First-principles data

Fm-3m GeTe(110) on I-42d CuGaS2(110)
functional: r2SCAN+rVV10
interfacial work of separation: 0.434 J/m^2
shortest interfacial contact distance: 2.44 angstrom
interface dipole barrier: -0.473 eV

P4_2/mnm MoO2(001) on a P4_2/mnm IrO2(110) substrate
functional: r2SCAN+rVV10
interfacial work of separation: 1.78 J/m^2
shortest interfacial contact distance: 1.97 angstrom
ΔΦ (MoO2 relative to IrO2): -1.04 eV

I4/mcm Ta2Ni(211) on F-43m InSb(110)
functional: r2SCAN+rVV10
remark: this method failed a lab check: work of separation
interfacial work of separation: 2.36 J/m^2

C2/m ZnV2O6(10-1) on a R-3m Al4C3(0001) substrate
functional: r2SCAN+rVV10
interfacial work of separation: 1.08 J/m^2
shortest interfacial contact distance: 1.88 angstrom
interface dipole barrier: 1.24 eV